First-principles data

formula & symmetry & system & theory & remark & result \\
\hline
a bilayer of GaSe-type GaInS2 (S-In-Ga-S from the bottom) on ZrS2 in AbC BaaB stacking & - & sites lettered from the bottom, anions in capitals, strained to a common lattice & rev-vdW-DF2 & not checked against measurements & valence band maximum relative to the vacuum above -6.235 eV; conduction band minimum relative to the vacuum above -5.123 eV \\
amorphous HfO2 with 6.7 F per nm² & - & Ga atom (bonded to 3 C, and to O of the surface) of intact adsorbed GaMe3, coverage 0.84 per nm² & r²SCAN ΔSCF on r²SCAN+rVV10 geometries & its lab check passed, but had no case like this; one small patch, and a learned potential made the glass; the surface is metastable, as it has a lower form; its calibration, in a metal, may not carry over & core-level Ga 2p3/2 binding energy (from the vacuum level of the adsorbate-free surface, calibrated to one measured line) 1122.38 eV \\
interstitial H in amorphous In2O3 (in cells of 150 atoms) & - & number of atoms: 150, sample index: 5 & r²SCAN + transition-state theory & a learned potential made the glass; not checked against measurements & ratio of the proton's diffusivity to the deuteron's (at 100 °C) 2.2; ratio of the proton's diffusivity to the deuteron's (at 200 °C) 1.9; ratio of the proton's diffusivity to the deuteron's (at 300 °C) 1.7; ratio of the proton's diffusivity to the deuteron's (at 400 °C) 1.6 \\
quartz (SiO$_{2}$) & No. 154 & fluorine–tin defect pair ($\mathrm{F_{O}}$–$\mathrm{Sn_{Si}}$), most stable geometry for each charge state & HSE06 & not checked against measurements & change in formation energy at a hydrostatic volume change of -1.5% (charge +1, Fermi level at the valence band top) 21 meV; change in formation energy at a hydrostatic volume change of +1.5% (charge +1, Fermi level at the valence band top) -13 meV; change in formation energy at -2% biaxial strain in the (001) plane (charge +1, Fermi level at the valence band top) 50 meV; change in formation energy at +2% biaxial strain in the (001) plane (charge +1, Fermi level at the valence band top) -14 meV; change in formation energy at -1% strain under uniaxial stress along [100] in the most favourable orientation (charge +1, Fermi level at the valence band top) -48 meV; change in formation energy at +1% strain under uniaxial stress along [100] in the most favourable orientation (charge +1, Fermi level at the valence band top) -41 meV \\
H-decorated O vacancy near the interface of amorphous ZrO$_{2}$ on amorphous SiO$_{2}$ & - & 0.3 angstroms inside the ZrO$_{2}$ (amorphous) from interface 1 & r²SCAN & one site in one model; a lower structure may be missing; not checked against measurements & binding energy (positive if bound) relative to a free H atom (Fermi level at mid-gap of amorphous ZrO2) 2.79 eV \\
a-InZnO (In:Zn = 2:1) & - & O atom (bonded to 2 In and 2 Zn at 1.97 to 2.23 Å), defect-free quenched configuration #7 & HSE06 on r²SCAN geometries & such values missed their lab check; a learned potential made the glass & quadrupole coupling C_Q of ¹⁷O 2.42 MHz \\
the aqueous cleavage of the Si-Si bond of SiH(SiH3)2-SiH3 (a cluster model of silicon) by F⁻ & - & 4 further explicit waters, etchant at 1 mol/L, associative path & ωB97M-V/SMD//B3LYP-D4 & this method missed its lab check; no saddle was found, so a constrained structure stands in for it & electronic energy of the second transition state relative to the separated reactants (Si-Si breaks) 50.3 kJ/mol; electronic energy of the third transition state relative to the separated reactants (Si-O forms) 57.3 kJ/mol \\
restructured C54 TiSi$_{2}$(001) with 11.5 N nm⁻² adsorbed on the initially bare surface & - & removal of one surface atom as Ti(g), 1.57 nm² surface cell & r²SCAN+rVV10 & not checked against measurements; a rebuilt layer, which a real surface needn't reach; an upper bound & removal energy (at the easiest site found, with any ligands taken from the surface) 6.35 eV \\
Sc in place of one Si atom 0.6 Å below the Ni-terminated δ-Ni2Si(100) surface & - & axes b < a < c & rev-vdW-DF2 & - & height of Sc above the clean surface's top atoms -0.22 Å; displacement of Sc from the lattice site 0.45 Å; distance from Sc to the nearest Ni 2.45 Å; Bader charge of Sc 1.34 e; largest displacement of a host atom 0.30 Å \\
interstitial H in amorphous In-Si oxide (In:Si = 14:1) & - & 152-atom sample no. 2, Fermi level at the conduction band minimum, against ½H2 & HSE06 (relaxed in HSE06) & a learned potential made the glass; not checked against measurements & formation energy at the most stable site (charge +1) -1.44 eV; formation energy at the most stable site (charge -1, counting only the hydride at -1) 1.12 eV \\
C at the Si site with added H near the interface between SiO$_{2}$ and 4H-SiC(11$\bar{2}$0) & - & 2.3 Å into the 4H-SiC from interface 1 & TASK & one site in one model; shallow levels aren't counted; its depth differs with its charge & stable charge with the Fermi level at the VBM of 4H-SiC 1 e; stable charge with the Fermi level at the CBM of 4H-SiC -1 e \\
beta-Ga2O3 & C2/m & In on Ga's site next to interstitial Li, charge +1, on the Ga site with 6 O at 1.94 to 2.07 Å & r²SCAN & such values missed their lab check & initial-state O 1s binding-energy shift from the perfect crystal (one atom 0.6 Å from the defect's centre) 0.50 eV; initial-state O 1s binding-energy shift from the perfect crystal (one atom 2.4 Å from the defect's centre, the lower in value of 2 sorts there) 0.37 eV; initial-state O 1s binding-energy shift from the perfect crystal (one atom 2.4 Å from the defect's centre, the higher in value of 2 sorts there) 0.54 eV; initial-state O 1s binding-energy shift from the perfect crystal (one atom 2.6 Å from the defect's centre) 0.32 eV; initial-state O 1s binding-energy shift from the perfect crystal (one atom 3.0 Å from the defect's centre) 0.55 eV; initial-state O 1s binding-energy shift from the perfect crystal (one atom 3.1 Å from the defect's centre) 0.56 eV \\